Simulation summary

| formula | case | functional | remark | result |
|---|---|---|---|---|
| Zn-for-Si substitution near the interface of a-SiO$_{2}$ capping a-InGaZnO$_{4}$ (model 2) | distance to interface 2 = 0.9 Å, in a-SiO$_{2}$, O coordination number 4 | HISS | one site in one model; includes a wider rearrangement of the stack; not converged with the cell's size; the same calculation in HSE06 missed its lab check | trap energy E$_{T}$ − E$_{V}$ for the -1/-2 transition, with respect to the a-InGaZnO$_{4}$ valence band 1.68 eV |
| reaction Co(Me-amd)2(g) + 2 SiH2I2(g) → CoSi2(s) + 2 C2H2(g) + 4 HCN(g) + 7 H2(g) + 2 I2(g) | Me-amd: N,N'-dimethylacetamidinate | r2SCAN+rVV10//rev-vdW-DF2 | this method missed its lab check, putting depositions too far uphill | ΔE$_{el}$ for the reaction 13.70 eV; reaction free energy at 200 °C with each gas at 1 bar 4.59 eV; reaction free energy at 300 °C with each gas at 1 bar 3.03 eV; reaction free energy at 400 °C with each gas at 1 bar 1.46 eV |
| amorphous In-Ga mixed oxide with a molar In-to-Ga ratio of 1:1 | In atom (neighbours O at 2.11, 2.14, 2.29, 2.31 and 2.35 Å; H at 1.80 Å; nearest metal Ga at 3.19 Å; 1.8 Å from the defect) at two interstitial H from a split H2 (charge 0; as one H on metal and a hydroxyl; the metals nearest to either H are In at 1.8 Å, Ga at 2.3 Å, In at 2.7 Å, In at 2.7 Å and In at 2.8 Å) | r2SCAN ΔSCF | not checked against measurements; a learned potential made the glass | In 3d chemical shift in binding energy, referenced to the average of all In sites in the defect-free film -0.34 eV |
| vapor-phase ligand metathesis of SiH(CH$_{3}$)$_{3}$ with SiH$_{4}$ giving SiH$_{2}$(CH$_{3}$)$_{2}$ and SiH$_{3}$CH$_{3}$ | - | ωB97M-V//ωB97X-D3(BJ) | not checked against measurements | enthalpy of reaction at 298 K 4.7 kJ mol⁻¹; reaction free energy ΔG at 100 °C and 1 bar -1.5 kJ mol⁻¹; reaction free energy ΔG at 200 °C and 1 bar -3.2 kJ mol⁻¹; reaction free energy ΔG at 300 °C and 1 bar -4.8 kJ mol⁻¹; reaction free energy ΔG at 400 °C and 1 bar -6.5 kJ mol⁻¹ |